Computed values

r²SCAN+SOC gives the Se_S defect in V2CS (space group R-3m) (1/7 substitution) an electronic DOS in a window of about ±0.4 eV centered on the Fermi energy of 0.664 states/eV per atom.
GAM predicts that K substituting for Zr (site 1 of 4) in Zr5Te6 (space group P-3m1) (1 in 15) has an electronic DOS in a window of about ±0.4 eV centered on the Fermi energy of 0.696 states/eV per atom.